Simulation summary

compound & space group & functional & remark & result \\
\hline
Cs3Mo3(PO4)(SO4)5 & P1, no. 1 & r²SCAN+U & the magnetic order is undecided & maximum on-site magnetic moment 1.70 μB; spontaneous magnetization 0.16 T; magnetic energy difference ΔE = E_other − EFM (lowest-energy other order) 0.0 meV per magnetic atom \\
LiCu2O4 & Fd-3m, no. 227 & r2SCAN & - & maximum on-site magnetic moment 0.77 μB; spontaneous magnetization 0.52 T; magnitude of the spin polarisation P at the Fermi energy 100 %; magnetic energy difference ΔE = E_other − EFM (lowest-energy other order) 21 meV per magnetic atom \\
RaCuO2 & P42/mmc & r²SCAN+U & - & maximum on-site magnetic moment 0.50 μB; spontaneous magnetization 0.00 T; magnetic energy difference ΔE = E_other − EFM (lowest-energy other order) -92 meV per magnetic atom \\
Mn9Pd10Ge8 & R3, no. 146 & r2SCAN & - & maximum on-site magnetic moment 4.05 μB; spontaneous magnetization 1.01 T; magnitude of the spin polarisation P at the Fermi energy 22 %; magnetic energy difference ΔE = E_other − EFM (lowest-energy other order) 60 meV per magnetic atom \\